* Au5SnSi (gold tin silicide) in P4/mmm, tetragonal: DFT-r2SCAN interband ε2 at 3 eV 11, interband ε2 at 5 eV 5.2
* LiScGe (lithium scandium germanide) in P-62m, hexagonal: DFT-r2SCAN interband ε2 at 0.5 eV 10, interband ε2 at 0.75 eV 9.4, interband ε2 at 1 eV 16, interband ε2 at 1.25 eV 21, interband ε2 at 1.5 eV 21, interband ε2 at 2 eV 25
* LaRhPF in P4/nmm, tetragonal: DFT-r2SCAN interband ε2 at 0.5 eV 31, interband ε2 at 0.75 eV 21, interband ε2 at 1 eV 15, interband ε2 at 1.25 eV 8.1, interband ε2 at 1.5 eV 8.9, interband ε2 at 2 eV 12
* YMg2SnN in P4/mmm: DFT-r2SCAN interband ε2 at 0.5 eV 18, interband ε2 at 0.75 eV 12, interband ε2 at 1 eV 11, interband ε2 at 1.25 eV 11, interband ε2 at 1.5 eV 11, interband ε2 at 2 eV 14
* TiAgB (titanium silver boride) in P-3m1, trigonal: DFT-r2SCAN interband ε2 at 3 eV 12, interband ε2 at 5 eV 8.1
* MgHfCu2 in Fm-3m: DFT-r2SCAN interband ε2 at 0.5 eV 52, interband ε2 at 0.75 eV 42, interband ε2 at 1 eV 32, interband ε2 at 1.25 eV 27, interband ε2 at 1.5 eV 17, interband ε2 at 2 eV 7.4
* PtCu6Au5 intermetallic in Immm, orthorhombic: DFT-r2SCAN interband ε2 at 3 eV 8.2, interband ε2 at 5 eV 5.0
* HfVRu2 intermetallic in Fm-3m, cubic: DFT-r2SCAN interband ε2 at 0.5 eV 53, interband ε2 at 0.75 eV 45, interband ε2 at 1 eV 33, interband ε2 at 1.25 eV 31, interband ε2 at 1.5 eV 30, interband ε2 at 2 eV 37
* Hf3Rh2Si3 (hafnium rhodium silicide) in Cmcm, orthorhombic: DFT-r2SCAN interband ε2 at 0.5 eV 48, interband ε2 at 0.75 eV 27, interband ε2 at 1 eV 18, interband ε2 at 1.25 eV 20, interband ε2 at 1.5 eV 20, interband ε2 at 2 eV 18
* Ba2Pt6GaSb in C2/m: DFT-r2SCAN interband ε2 at 3 eV 11, interband ε2 at 5 eV 5.3
* CaPdPtAl2 intermetallic in P4/nmm, tetragonal: DFT-r2SCAN interband ε2 at 0.5 eV 105, interband ε2 at 0.75 eV 74, interband ε2 at 1 eV 37, interband ε2 at 1.25 eV 28, interband ε2 at 1.5 eV 18, interband ε2 at 2 eV 11
* Zr2Co5B4 (zirconium cobalt boride) in Fmmm, orthorhombic: DFT-r2SCAN interband ε2 at 0.5 eV 46, interband ε2 at 0.75 eV 32, interband ε2 at 1 eV 37, interband ε2 at 1.25 eV 34, interband ε2 at 1.5 eV 27, interband ε2 at 2 eV 22
* BaY2In3 intermetallic in P4/mmm, tetragonal: DFT-r2SCAN interband ε2 at 3 eV 11, interband ε2 at 5 eV 5.5
* Ba3Ag4Al2 intermetallic in C2/m, monoclinic: DFT-r2SCAN interband ε2 at 3 eV 5.7, interband ε2 at 5 eV 4.4
* ScPd12Sn3 intermetallic in P4/mmm, tetragonal: DFT-r2SCAN interband ε2 at 0.5 eV 48, interband ε2 at 0.75 eV 48, interband ε2 at 1 eV 45, interband ε2 at 1.25 eV 43, interband ε2 at 1.5 eV 40, interband ε2 at 2 eV 31
* Y3Ni2AuIn3 intermetallic in P-62m, hexagonal: DFT-r2SCAN interband ε2 at 0.5 eV 20, interband ε2 at 0.75 eV 24, interband ε2 at 1 eV 24, interband ε2 at 1.25 eV 23, interband ε2 at 1.5 eV 28, interband ε2 at 2 eV 26